First-principles data

crystal, symmetry, case, functional, remark, substitution energy [eV]
ordered SnW0.5Mo0.5S4, "Pmm2, No. 25", "Ga_Sn (site 1 of 2), 1 out of 4", r2SCAN+SOC, doubtful: it includes the strain energy of another functional's geometry, -0.53
AgCl2Na, "P3m1, No. 156", "Zn_Ag (site 2 of 3), 1 out of 9", DFT (LDA), doubtful: it includes the strain energy of another functional's geometry, 0.73
InN4Sc2Y, "Pmmm, No. 47", "O_N (next to 2 In, 2 Sc and 2 Y), 1 out of 16", DFT-PBEsol, -, -2.81
ordered Si0.5Sn0.5, "Pmma, No. 51", "Sb_Sn, 1 out of 16", PET-OMAD-S (machine-learned potential), -, 0.30
BeCo, Pm-3m, "As substituting for Be, 1 in 16", DFT-PBEsol, -, -0.34
W2C, P-31m, "B substituting for C (site 1 of 2), 1 in 9", PET-MAD-S 1.6 (machine-learned potential), -, -0.05
BeMg2S5Zn2, "R3m, No. 160", "Cl_S (next to 1 Be and 3 Zn), 1 out of 20", DFT-PBEsol, -, 1.94
ordered Mg0.5Cd0.5Se0.25Te0.75, "Amm2, No. 38", "P_Se, 1 out of 4", DFT-PBE, -, 2.26
B2S2Te, "I4_1md, No. 109", "Sn_B, 1 out of 12", PBE+D3(BJ), doubtful: it includes the strain energy of another functional's geometry, 1.66
C2SiTa, "P3m1, No. 156", "P_C (next to 1 Si and 3 Ta), 1 out of 16", MACE-MPA-0 (machine-learned potential), -, 0.30
CdPbTe2, "R-3m, No. 166", "I_Te, 1 out of 14", PET-OMat-S (machine-learned potential), -, -0.50
ordered Sn0.5Ge0.25Si0.25O2, "Imm2, No. 44", "In_Sn (site 1 of 2), 1 out of 8", DFT-PBEsol, -, 2.28